Calculated properties

BiNiTeO$_{6}$ [P$\bar{3}$1c] was studied in r2SCAN+U, where its average Bader charge of Bi equals 2.18 e, its average Bader charge of Ni equals 1.44 e, its average Bader charge of Te equals 3.40 e and its average Bader charge of O equals -1.17 e.
Within r2SCAN+rVV10, triclinic TlSbS$_{2}$ is found to have a 11 component of the elastic stiffness tensor in Voigt notation of 47.9 GPa, a 12 component of the elastic stiffness tensor in Voigt notation of 15.7 GPa, a 13 component of the elastic stiffness tensor in Voigt notation of 11.3 GPa, a 22 component of the elastic stiffness tensor in Voigt notation of 39.5 GPa, a 23 component of the elastic stiffness tensor in Voigt notation of 15.3 GPa and a 33 component of the elastic stiffness tensor in Voigt notation of 69.8 GPa.
Within r2SCAN, FeCoRh$_{4}$ [P4/mmm] is found to have an iron electric field gradient (V$_{zz}$) of -2.28 ×10²¹ V/m², an iron electric field gradient (EFG) asymmetry parameter of 0.00, a cobalt electric field gradient (V$_{zz}$) of 2.50 ×10²¹ V/m², a cobalt electric field gradient (EFG) asymmetry parameter of 0.29, a Co quadrupolar coupling constant C$_{Q}$ (absolute value) of 25.4 MHz and a highest nuclear quadrupole resonance frequency of cobalt of 5.39 MHz.
Within r2SCAN+rVV10, BaLa$_{5}$Te$_{6}$ [C2/m] is found to have an ω$_{p}$ of 3.73 eV, a r.m.s. Fermi speed of 5.52 ×10⁵ m/s, a ρλ of 20.6 ×10⁻¹⁶ Ω m², a smallest principal plasma frequency of 3.53 eV, a maximum plasma energy ħω_p of 4.03 eV and a figure of merit ρλ along the optimal transport axis of 17.9 ×10⁻¹⁶ Ω m².
NiAs-type IrSb was studied in r2SCAN, where its worst-axis resistivity scaling figure of merit ρ$_{0}$ × λ equals 10.4 ×10⁻¹⁶ Ω m².
Sm$_{2}$HfS$_{5}$ [Pnma] was studied in r2SCAN, where its average Bader charge of Sm equals 1.95 e, its average Bader charge of Hf equals 2.26 e and its average Bader charge of S equals -1.23 e.
Mg$_{30}$NiMnO$_{32}$ [P4/mmm] was studied in r2SCAN+U, where its formation energy from the elements equals -2.95 eV per atom.
Within r2SCAN, BaSrGe$_{3}$ [Cmmm] is found to have a Ge–Ge nearest-neighbor distance of 2.52 angstrom, a minimum Sr–Ge interatomic distance of 3.37 angstrom and a minimum Ba–Ge interatomic distance of 3.39 angstrom.
InGa$_{8}$Al$_{2}$ [C2/m] was studied in r2SCAN, where its V/N equals 19.7 Å³ per atom.
Sc$_{2}$CoZn [P4/mmm] was studied in r2SCAN, where its 11 component of the elastic stiffness tensor in Voigt notation equals 150 GPa, its 12 component of the elastic stiffness tensor in Voigt notation equals 56.5 GPa, its 13 component of the elastic stiffness tensor in Voigt notation equals 64.0 GPa, its 33 component of the elastic stiffness tensor in Voigt notation equals 126 GPa, its 44 component of the elastic stiffness tensor in Voigt notation equals 66.8 GPa and its 66 component of the elastic stiffness tensor in Voigt notation equals 60.3 GPa.
Within r2SCAN, Mn$_{2}$Ni [I4$_{1}$/amd] is found to have an ω$_{p}$ of 3.15 eV, a r.m.s. Fermi speed of 2.97 ×10⁵ m/s, a ρλ of 16.9 ×10⁻¹⁶ Ω m², a smallest principal plasma frequency of 1.91 eV, a maximum plasma energy ħω_p of 3.62 eV and a figure of merit ρλ along the optimal transport axis of 12.8 ×10⁻¹⁶ Ω m².
Y$_{2}$ZrPd$_{5}$Al$_{2}$ [P4/mbm] was studied in r2SCAN, where its 4d orbital population per Y atom (occupied states) equals 1.9, its Y 4d-band center vs. E$_{F}$ (occupied states) equals -2.59 eV, its 4d orbital population per Zr atom (occupied states) equals 2.8, its Zr 4d-band center vs. E$_{F}$ (occupied states) equals -2.46 eV, its 4d orbital population per Pd atom (occupied states) equals 9.3 and its Pd 4d-band center vs. E$_{F}$ (occupied states) equals -3.62 eV.
Within r2SCAN, YZr$_{2}$RhPt$_{2}$Zn$_{3}$ [Amm2] is found to have a formation energy from the elements of -0.83 eV per atom.
HgGe(PO$_{4}$)$_{2}$ [C2/m] was studied in r2SCAN, where its V/N equals 12.5 Å³ per atom.
Within r2SCAN, ZrAuSb$_{2}$ [Amm2] is found to have a zirconium 4d density of states at the Fermi energy per eV per zirconium atom of 0.89, a gold 5d density of states at the Fermi energy per eV per gold atom of 0.15, an antimony 5s density of states at the Fermi energy per eV per antimony atom of 0.031 and an antimony 5p density of states at the Fermi energy per eV per antimony atom of 0.51.
LaCuTe$_{2}$ [P2$_{1}$/c] was studied in HSE06, where its computed E$_{g}$ equals 0.43 eV.